[r2SCAN] type III KGdP₄O₁₂: magnetisation μ0M = 0.34 T